amorphous 10:1:1 indium-gallium-zinc oxide, O atom (bonded to 3 In; to 4 In without the defect; 3.04 Å from the defect) at an O vacancy holding one H (charge +1; as H on metal; the missing O was bonded to 3 In and 1 Ga; nearest metals Ga at 1.9 Å, In at 2.3 Å, In at 2.5 Å, In at 2.8 Å and In at 3.5 Å) by DFT (r2SCAN) (remark: not checked against measurements; a learned potential made the glass; without the cell's charged background, about 0.2 eV higher per unit of positive charge; with the core hole its sign may differ) -> initial-state O 1s core-level binding energy shift relative to the O average in the defect-free film 0.13 eV, defect-induced initial-state shift in the O 1s binding energy of the same atom 0.06 eV
HF-induced splitting of In(OH)F(H2O)-OIn(OH)2(H2O) (In2O3 model cluster) at its In–O bond with H3O⁺ as co-reactant under aqueous conditions, with 3 extra waters treated explicitly, 1 mol L⁻¹ preassembled etchant, metal first coordinates the incoming group by PBE0-D3(BJ)/SMD//B3LYP-D4 (remark: this method missed its lab check; the change with temperature is unreliable; a structure keeps a stray imaginary mode; the metal has fewer neighbors than in many solids, so may react far more easily than its film; the metal may hold too few waters; ωB97M-V's barriers on metals are below measured ones; forms with a further bridge, which can be much lower, were left out) -> log10(k_Eyring/s⁻¹) per bond at 80 °C with 1 mol/L pre-associated etchant 5.0
HfN (Fm-3m, #225), Cd diffusion via vacancies, substitutional on the Hf site, paired with V_Hf by DFT (r2SCAN) -> QTAIM charge of Cd in the ground-state configuration 1.08 e, local magnetic moment on Cd in the most stable configuration 0 μB, relaxation volume Ω_rel of the lowest-energy state 0.5 Å³, nearest cadmium-nitrogen separation in the lowest-energy state 2.33 Å
InGaZnO4, knocked-on oxygen atom, layered, Ga/Zn-ordered, axes b < a < c, PKA bonded to 1 Ga and 3 In, 182-atom supercell, 0 K, recoil ~3° off [001], 56° from the closest bond direction, impact parameter 1.7 Å to the O atom 4.5 Å ahead by r2SCAN molecular dynamics (remark: may be off, as a trajectory didn't conserve energy well) -> max. KE of any other atom (E_PKA = 15.7 eV) 1.1 eV
CuCl2 (001), reaction Cu(Me2amd)* + Cl* + H(Me2amd)(g) → Cu(Me2amd)2* + HCl(g) (Me2amd = N,N'-dimethylacetamidinate) at a top Cu atom (originally bonded to 4 Cl), surface unit cell of 1.67 nm² by HSE06-D3(BJ)//r2SCAN+rVV10 (remark: not checked against measurements; a ligand is more a radical than an anion; a lower magnetic state may exist; a state is an ion pair, not a neutral adsorbed molecule; a state may be metastable; an electron also moves, which the equation doesn't show; its electronic state is in doubt) -> energy of reaction for ligand uptake 1.08 eV
second intermediate in the aqueous cleavage of the Si-O bond of Si(CH3)F2-OSiH3 (a cluster model of a low-k organosilicate) by acid hydrolysis with H3O⁺, 3 further explicit waters, etchant at 1 mol/L, associative path; at this point: adduct by B3LYP-D4/C-PCM -> r(Si–O_leaving) 1.991 Å
SiH3Cl adsorbed on Si-terminated tetragonal MoSi2(112) precovered with 3.6 (Cp) per nm², 1.65 nm² cell by r2SCAN+rVV10//rev-vdW-DF2 (remark: the same calculation in rev-vdW-DF2 missed its lab check on clean surfaces; the search may have missed a lower arrangement of the layer; the clean surface's cell may differ in width) -> shift in adsorption energy vs. the clean surface (positive if weaker) 0.03 eV
amorphous Ga-Zn oxide (Ga:Zn = 1:2), Ga atom (bonded to 4 O and 1 H; to 4 O without the defect; 1.92 Å from the defect) at an O vacancy holding two H (charge +2; as one H on metal and a hydroxyl; the missing O was bonded to 2 Ga and 1 Zn; nearest metals Ga at 1.9 Å, Ga at 1.9 Å, Ga at 2.9 Å, Zn at 3.0 Å and Zn at 3.3 Å) by HSE06 on r2SCAN geometries (remark: such values missed their lab check; a learned potential made the glass) -> ⁷¹Ga QCC (C_Q) -8.5 MHz
PtAl2 (Fm-3m, #225), fluorite-type, strain applied normal to the (100) planes, in-plane lattice constrained by DFT (r2SCAN) (remark: past the first instability in r2SCAN) -> minimum eigenvalue of the acoustic tensor at 27% tensile strain -14.6 GPa, minimum eigenvalue of the acoustic tensor at 30% tensile strain 9.4 GPa, minimum eigenvalue of the acoustic tensor at 33% tensile strain 4.8 GPa, minimum eigenvalue of the acoustic tensor at 36% tensile strain -0.5 GPa
amorphous 3:1:1 indium-gallium-zinc oxide, In atom (bonded to 6 O at 2.08 to 2.39 Å), melt-quench model no. 8, without defects by DFT (r2SCAN) (remark: such values missed their lab check, which had only other elements; a learned potential made the glass) -> C_Q(¹¹⁵In) -225 MHz, EFG tensor asymmetry 0.18
amorphous 4:1:1 indium-gallium-zinc oxide, In atom (bonded to 4 O; 3.21 Å from the defect) at an O vacancy holding one H (charge -1; as H on metal; the missing O was bonded to 1 In and 2 Ga; nearest metals Ga at 1.6 Å, In at 1.7 Å, Ga at 2.1 Å, In at 3.5 Å and In at 3.6 Å) by LAK on r2SCAN geometries (remark: such values missed their lab check, which had only other elements; a learned potential made the glass; it may ionize in a larger cell; metals trap two of the electrons, and in HSE06 such forms are almost never as stable as charge +1; the sign means little, as η is near 1) -> C_Q(¹¹⁵In) 119 MHz
isolated Ge adatom on Cl-passivated Si(111) with one Cl per top-layer Si atom by rev-vdW-DF2 (remark: the same calculation in r2SCAN+rVV10 missed its lab check on barriers; the adatom is metastable, as it's lower once it enters or rearranges the surface; it may sink or react before it hops) -> lowest-barrier direction's hop activation energy 0.626 eV
β-Ga2O3 (C2/m), Sb on Ga's site, on the Ga site with 6 O neighbours at a mean 2.00 Å, net spin 1 μB at charge +1 and 0 μB at charge 0 by DFT (r2SCAN) (remark: one charge is never the lowest (negative U); from an extrapolated curve; such barriers missed their lab check, and real ones can be far lower) -> classical activation energy for electron capture at charge +1, from the CC diagram 0.04 eV, nonradiative electron capture barrier in the Marcus approximation, charge state +1 before capture 0.05 eV
ferroelectric LiTaO3 (R3c, #161), Co interstitial, chemical potentials referenced to the elemental phases by r2SCAN with HSE06 band edges (remark: a lower state may be missing; not checked against measurements) -> formation energy ΔEf with the Fermi level at the center of the bandgap 0.20 eV, most stable charge state with the Fermi level at midgap 3 e
gas-phase conversion of MoI4 to Mo(CH3O)I3 via protonolysis by CH3OH with release of HI by transition-state theory with Eckart tunneling on ωB97M-V//ωB97X-D3(BJ) (remark: this method missed its lab check on rates) -> base-10 logarithm of the high-pressure-limit probability of reaction per collision at 100 °C -7.9, base-10 logarithm of the high-pressure-limit probability of reaction per collision at 200 °C -7.2, base-10 logarithm of the high-pressure-limit probability of reaction per collision at 300 °C -6.7, base-10 logarithm of the high-pressure-limit probability of reaction per collision at 400 °C -6.3
one Cl atom replacing one O atom in amorphous In-Ga-Zn oxide (In:Ga:Zn atomic ratio 2:1:1), O site originally coordinated by Zn (1.94 Å) and three In (2.12, 2.14 and 2.19 Å) by DFT (r2SCAN) (remark: a learned potential made the glass; not checked against measurements; one site in one model; includes a lasting rearrangement of the glass) -> Fermi level, counted upwards from the conduction band minimum, at which the ion takes two electrons and parts into a neutral O vacancy and a distant ion (charge +1) 0.83 eV
V_Ga near the interface of SiO2 on the polar faces of GaN, GaN (0001) Ga-face against SiO2, interface 1, 0.6 Å into GaN, site bonded to 3 N + 1 O by hybrid DFT (HSE06) (remark: one site in one model; includes a wider rearrangement of the stack; the carrier is trapped on other atoms nearby; not converged with the cell's size; this method missed its lab check) -> U_eff (q = +3) 1.65 eV, U_eff (q = +2) -0.74 eV
oxidation of Si(OH)-H at its Si-H bond, on an edge of an H-capped ten-atom cage cluster of silicon mimicking the (100) face, by H2O2 with HF in aqueous solution, extra explicit H2O: 3, etchant: 1 M and preassociated, oxidation: multistep by ωB97M-V/C-PCM//B3LYP-D4 (remark: this method missed its lab check; the change with temperature is unreliable) -> log10(k_Eyring/s⁻¹) per bond at 80 °C with 1 mol/L pre-associated etchant -5.6
Ti5Si3 (P63/mcm, #193), Mg interstitial by optB86b-vdW on r2SCAN geometries (remark: not checked against measurements) -> heat of solution of Mg from bulk magnesium 2.58 eV
Al(C2H5)(dmap) adsorbed on Al-terminated Ni2Al3(10-11), dmap: 1-dimethylamino-2-propoxide by rev-vdW-DF2 -> adsorbate net charge from Bader charge analysis -0.56 e, work-function difference between the surface with and without the adsorbate, one adsorbate per 1.93 nm² -0.92 eV, maximum harmonic vibrational wavenumber of the adsorbate 3053 cm^-1
borosilicate glass (Si30B8O72 model, Si:B = 15:4), reaction Si-O + NH3 → Si-NH2 + H-O of one molecule with one Si-O bond, local geometry of one 1.62 Å bond selected for an energetically low transition state: target Si linked to 4 O, outgoing O to 1 B and 1 Si at 126° relative to the reacting bond by PBE0-D3(BJ) on r2SCAN+rVV10 geometries (remark: the glass is a bond-switching model) -> theoretical zone-centre energy gap of the cell prior to the molecule's arrival 8.25 eV, theoretical cell bandgap at the Γ point with the molecule adjacent, prior to reaction 6.33 eV, theoretical Γ-point band gap of the product supercell 7.39 eV
a-InZnO (In:Zn = 2:1), mean spectrum of 8 random O atoms, no defects, quench #1, broadening = 1 eV, energy calibrated to expt. ZnO peak by r2SCAN with half a core hole (remark: not checked against measurements; a learned potential made the glass) -> O K-edge absorption intensity at the top of peak 1 of 2 (as a cross section) 0.89 Mb, σ_abs at O K-edge peak 2 of 2 0.93 Mb
C (Fd-3m), Ir on C's site, charge 0, spin 1/2, about C3v symmetry, nucleus: C with 4 C at 1.54 to 1.56 Å, 3.08 Å from the atom with the most spin, mean of 3 alike by r2SCAN on HSE06 geometries -> atomic spin population (Voronoi partitioning) 0.004 electrons
a-InGaO (In:Ga = 2:1), In atom (bonded to 6 O; 3.45 Å from the defect) at an O vacancy holding one H (charge +1; as H on metal; the missing O was bonded to 2 In and 1 Ga; nearest metals Ga at 1.9 Å, In at 2.1 Å, In at 2.7 Å, In at 3.3 Å and In at 3.5 Å) by DFT (r2SCAN) (remark: such values missed their lab check, which had only other elements; a learned potential made the glass) -> C_Q(¹¹⁵In) -219 MHz, EFG tensor asymmetry 0.38
reaction Mo(CH2CHCH2)Cp(CO)2* → Mo(cyclo[CCHCHCHCH])(CH2CHCH2)(CO)2* + H* on Mo(321) precovered with 1.8 CH2CHCH2 per nm², 1.67 nm² surface supercell by rev-vdW-DF2 (remark: this method missed its lab check on clean surfaces' barriers; the layer rearranges into a higher form than its reference, and a lower one may exist; an adsorbate's ring lies on the surface, and has nearly left its metal; the search may have missed a lower arrangement of the layer) -> activation energy from the adsorbed reactant 0.95 eV
interstitial molecular O2 in amorphous indium gallium oxide (In:Ga = 3:1), next to a void, where at charge 0 it settles as molecular O2 in the triplet state, both O atoms lacking bonds to metal cations by DFT (r2SCAN) (remark: a learned potential made the glass; not checked against measurements, and a related check on crystals missed; one site in one model) -> effective correlation energy U 0.08 eV
4H-SiC, F–Be defect pair (F_C–Be_Si), 4H polytype, charge 0, spin 1/2, on the hexagonal site of Si and the quasi-cubic site of C, about C1 symmetry, nucleus: Si with 3 C at 1.83 to 1.85 Å and 1 F at 1.85 Å, 3.45 Å from the atom with the most spin by r2SCAN on HSE06 geometries (remark: this charge is never the stable one) -> atomic spin population (Voronoi partitioning) 0.036 electrons
bilayer WSSe along the AbA BcB → AbA CaC sliding path (bottom layer S-W-Se, top layer Se-W-S, read upward), layers pressed together at 2 GPa, registry given from bottom to top, anions as capital letters by rev-vdW-DF2 (remark: the same calculation in r2SCAN+rVV10 missed its lab check; sensitive to the choice of valence shells) -> domain wall width w_shear (FK model) 3.22 nm
the reaction cyclo[CH2CH2CH2CHCH]* → cyclo[CH2CH2CHCHCH]* + H* on Si/Ti-terminated C54-TiSi2(131) (axes a < b < c) by r2SCAN+rVV10//rev-vdW-DF2 (remark: not checked against measurements) -> ΔEr (each adsorbed species calculated separately) 0.35 eV
SiClCH2CHCH2 adsorbed on Ni/Si-terminated NiSi(010) (axes b < a < c) by RPBE//rev-vdW-DF2 (remark: the same calculation in rev-vdW-DF2 missed its lab check) -> formation energy relative to CH4(g), SiH4(g), HCl(g) and H2(g) 1.42 eV
amorphous 2:3:1 indium-gallium-zinc oxide, In atom (bonded to 6 O; to 5 O without the defect; 3.92 Å from the defect) at an O vacancy holding one H (charge -1; as H on metal; the missing O was bonded to 1 In, 2 Ga and 1 Zn; nearest metals Ga at 1.6 Å, Ga at 1.8 Å, Zn at 2.5 Å, In at 2.8 Å and Ga at 3.3 Å) by DFT (r2SCAN) (remark: such values missed their lab check, which had only other elements; a learned potential made the glass; metals trap two of the electrons, and in HSE06 such forms are almost never as stable as charge +1) -> C_Q(¹¹⁵In) -199 MHz, EFG tensor asymmetry 0.63
cation-substituted wurtzite AlN with 12.5 Mg and 12.5 Hf atoms per 100 cation sites and the dopants filling neighboring c-plane layers one at a time, unstressed, Al36Mg6Hf6N48 simulation cell, collective (uniform) polarization switching through a layered hexagonal intermediate structure by DFT (PBEsol) (remark: the same calculation in r2SCAN+rVV10 missed its lab check; real films switch at far lower fields) -> intrinsic coercive field from max. dE/dP along the path, forward switching 22.2 MV/cm, backward-switching intrinsic Ec, from the steepest gradient of the energy–polarization path 22.2 MV/cm